First-principles data

Compound	Case	Theory	Remark	log10(k1/s⁻¹), forward step, T = 200 °C	log10(k1/s⁻¹), forward step, T = 300 °C	log10(k1/s⁻¹), forward step, T = 400 °C
reaction IrCp(CO)2* → IrCp(CO)* + CO* on Ir(111) precovered with 1.9 (Cp) per nm²	simulation cell of 1.61 nm² in the surface plane	harmonic transition-state theory on RPBE//rev-vdW-DF2	an adsorbate's ring lies on the surface, and has nearly left its metal; the layer has a lower arrangement that the search missed; may be too fast, as any rise to the separated fragments isn't counted	13.0	13.1	13.1
the reaction RhCl(CO)2* → Rh(CO)2* + Cl* on Rh(211) precovered with 3.7 Si per nm²	1.07 nm² cell	harmonic transition-state theory on optB88-vdW//rev-vdW-DF2	the same calculation in rev-vdW-DF2 missed its lab check on clean surfaces' barriers; a bond is so stretched that an adsorbate may be little more than its pieces; a ligand is bound by another atom than usual; an adsorbed state may be short-lived; it may split as it lands; no saddle, as the path falls straight to the products; may be too fast, as any rise to the separated fragments isn't counted	11.9	11.9	11.9
elementary step *CH3CH2I → *CH2CH2I + *H on Ru(0001) in the presence of 1.9 adsorbed MeCp per nm²	simulation cell of 1.59 nm² in the surface plane	harmonic transition-state theory on optB88-vdW//rev-vdW-DF2	the same calculation in rev-vdW-DF2 missed its lab check on clean surfaces' barriers; the saddle is mainly another motion than the bond's breaking; further bonds break past the saddle	12.3	12.3	12.4
HCHO* decomposition to HCO* and H* on the (110) face of molybdenum carrying 2.3 acetylacetonate groups per square nanometer	1.75 nm² cell, acac: acetylacetonate	harmonic transition-state theory on r2SCAN+rVV10//rev-vdW-DF2	the same calculation in rev-vdW-DF2 missed its lab check on clean surfaces' barriers; the layer has a lower arrangement that the search missed	8.4	9.2	9.8